Calculated properties

At the PBE level, Li2AgAuPd2O4 (Pmm2) (+2% biaxial strain in the (100) plane, other dimensions held) shows an E_strain of 4.481 meV atom⁻¹ and an average in-plane stress (tensile positive) of 2.980 GPa.

According to RPBE, a two-dimensional structure of SnGeSe2 (remark: doubtful) has an ionization energy of 4.9 eV.

At the PBEsol level, infinite-layer CaCuO2 (+3.6% (001) biaxial strain) shows a D(E) averaged from about 0.2 eV below to about 0.2 eV above EF of 0.200 states/eV per atom and a mean magnitude of the group velocity on the Fermi surface of 6.047 10⁵ m/s.

At the LAK level, Ge2SnN4 (Pm) (remark: doubtful) shows a directionally averaged hole effective mass (harmonic mean) of 2.001 m0.

According to PBEsol+U, KCrO2 (C2/m) has a directionally averaged hole effective mass (harmonic mean) of 2.689 m0 and a largest on-site spin moment of 2.945 μB.

According to PBEsol, alpha-TiO (C2/m) (+1% (001) biaxial strain) (remark: doubtful) has a D(E) averaged from about 0.2 eV below to about 0.2 eV above EF of 0.408 states/eV per atom.

According to r2SCAN, SnSi9 (R3m) has a ρ_calc of 2.882 g/cm³, an average distance from each atom to its closest neighbor of 2.370 Å, an a of 3.921 Å, a c lattice constant of 48.22 Å and a ⟨dNN⟩ (Sn site, 4-fold coordination) of 2.519 Å.

At the PBE+D3(BJ) level, W3MoS2Te6 (Pm) (under 4 GPa) shows an a of 6.194 Å, a unit-cell parameter b of 3.337 Å, a c lattice constant of 12.50 Å, a ρ_calc of 9.498 g/cm³, an average distance from each atom to its closest neighbor of 2.568 Å and a shortest S nearest-neighbour distance of 2.379 Å.